Calculated properties

A (111) film of PdAl2 (approx. thickness 14 Å, Ge instead of the outermost Al) was studied in rev-vdW-DF2 (remark: doubtful), where its average DOS within approximately ±0.2 eV of the Fermi level equals 0.439 states/eV per atom. Ta3Ti5Si8 in Pmm2 was studied in PBE, where its a-axis length equals 3.582 Å, its cell length b equals 7.568 Å, its cell parameter along the c axis equals 8.936 Å, its theoretical density equals 6.902 g cm⁻³, its mean nearest-neighbour distance equals 2.604 Å and its Ti–neighbour distance averaged over the 12 closest atoms equals 2.783 Å.